{"formula": "Zr2Pt2Se5Te3", "sg": "P3m1", "case": "+2.4% biaxial strain in the (0001) plane", "xc": "HSE06+D3(BJ)", "computed bandgap [eV]": 0.0}
{"formula": "carbon diselenide", "sg": "P42/mnm, no. 136", "case": "at 2 GPa", "xc": "DFT-LDA", "remark": "doubtful", "hole eff. mass (directional harmonic avg.) [mₑ]": 0.664}
{"formula": "InGaS3", "sg": "Cmc21, no. 36", "case": "+2.4% biaxial strain in the (010) plane, other dimensions held", "xc": "r²SCAN+rVV10", "electron band mass [mₑ]": 0.22}
{"formula": "Pb2CuWO6", "sg": "C2/m, no. 12", "xc": "PBEsol+DMFT", "largest screened d-shell local moment in the paramagnetic phase [Bohr magnetons]": 0.904, "highest instantaneous on-site magnetic moment of the d electrons [Bohr magnetons]": 0.967}
{"formula": "KZn2I5", "sg": "C2, no. 5", "xc": "SevenNet-l3i5 (machine-learned potential)", "V/N [Å3/atom]": 45}
{"formula": "Cs2NaCoC6N6", "sg": "Fm-3m", "case": "+2.4% biaxial strain in the (001) plane", "xc": "MACE-MPA-0 (machine-learned potential)", "strain energy [meV atom⁻¹]": 3.546, "⟨σ_∥⟩ (tension positive) [GPa]": 1.075}
{"formula": "TaNbRu3Co3", "sg": "P-4m2, no. 115", "xc": "r²SCAN+rVV10", "density of states N(E) averaged over approximately E_F ± 0.2 eV [states/eV per atom]": 1.025}
{"formula": "CuOF", "sg": "Pna21, no. 33", "xc": "PBEsol+SOC", "net spin moment [μ_B/atom]": 0.0}